- Sr2La2MgTi3O12 in P1, No. 1, holes: r²SCAN + spin-orbit coupling peak thermoelectric power factor per relaxation time at 300 K 9.3 ×10¹⁰ W/(m K² s), peak thermoelectric power factor per relaxation time at 600 K 24 ×10¹⁰ W/(m K² s), peak thermoelectric power factor per relaxation time at 900 K 30 ×10¹⁰ W/(m K² s)